First-principles data

crystal  symmetry  functional  result  experimental value
SnAs2S2  R-3m  r²SCAN+rVV10  volumetric mass density 4.61 g/cm³; energy above the convex hull of competing phases 3 meV atom⁻¹; cohesive energy (E_coh) 3.46 eV/atom  -
Ti3W2Zn  P4/mmm  r2SCAN  volumetric mass density 10.09 g/cm³; energy above the convex hull of competing phases 89 meV atom⁻¹; cohesive energy (E_coh) 5.28 eV/atom; Fermi-level density of states 1.11 per eV per atom  -
In2AgLa3S8  I-42d  r2SCAN  volumetric mass density 4.80 g/cm³; energy above the convex hull of competing phases 46 meV atom⁻¹; cohesive energy (E_coh) 4.69 eV/atom  -
Ga2ZnGeN4  I-4  r2SCAN  volumetric mass density 6.08 g/cm³; energy above the convex hull of competing phases 18 meV atom⁻¹; cohesive energy (E_coh) 4.22 eV/atom  -
Be4KAs3  P4/mmm  r2SCAN  volumetric mass density 3.58 g/cm³; energy above the convex hull of competing phases -34 meV atom⁻¹; cohesive energy (E_coh) 3.44 eV/atom  -
RbAsP2O7  P-1  r2SCAN  volumetric mass density 3.09 g/cm³; energy above the convex hull of competing phases 16 meV atom⁻¹; cohesive energy (E_coh) 4.87 eV/atom  -
Ga3InS4  P2_1/m  r²SCAN+rVV10  volumetric mass density 4.16 g/cm³; energy above the convex hull of competing phases 21 meV atom⁻¹; cohesive energy (E_coh) 3.74 eV/atom  -
V2NbSe6  P-31m  r²SCAN+rVV10  volumetric mass density 5.76 g/cm³; energy above the convex hull of competing phases 30 meV atom⁻¹; cohesive energy (E_coh) 4.52 eV/atom; Fermi-level density of states 0.38 per eV per atom  -
wurtzite AlSb  P63mc  r2SCAN  volumetric mass density 4.19 g/cm³; energy above the convex hull of competing phases 8 meV atom⁻¹; cohesive energy (E_coh) 3.32 eV/atom  AlSb (F-43m): density = 4218 kg/m³ (298 K), cohesive energy = 3.52 eV per atom
Pd6TeS8  Fm-3m  r²SCAN+rVV10  volumetric mass density 4.88 g/cm³; energy above the convex hull of competing phases 126 meV atom⁻¹; cohesive energy (E_coh) 3.85 eV/atom  -
zircon scandium vanadate  -  r²SCAN+rVV10  volumetric mass density 3.81 g/cm³; energy above the convex hull of competing phases -81 meV atom⁻¹; cohesive energy (E_coh) 6.61 eV/atom  density = 3600 kg/m³, or 3.6 g/cm³
Mn3FePd6  Cm  r2SCAN  volumetric mass density 9.73 g/cm³; energy above the convex hull of competing phases 34 meV atom⁻¹; cohesive energy (E_coh) 4.27 eV/atom; Fermi-level density of states 0.38 per eV per atom  -
Ga2MnCo2O8  C2/m  r²SCAN+U  volumetric mass density 5.51 g/cm³; energy above the convex hull of competing phases 37 meV atom⁻¹  -
Mo3Re5  R32  r2SCAN  volumetric mass density 16.64 g/cm³; cohesive energy (E_coh) 6.78 eV/atom; Fermi-level density of states 0.707 per eV per atom  -
SrK2Te  I4/mmm  r²SCAN+rVV10  volumetric mass density 2.16 g/cm³; energy above the convex hull of competing phases 56 meV atom⁻¹; cohesive energy (E_coh) 2.54 eV/atom; Fermi-level density of states 0.41 per eV per atom  -
RuPt5  P4/mmm  r2SCAN  volumetric mass density 19.89 g/cm³; energy above the convex hull of competing phases 6 meV atom⁻¹; cohesive energy (E_coh) 5.79 eV/atom; Fermi-level density of states 1.33 per eV per atom  -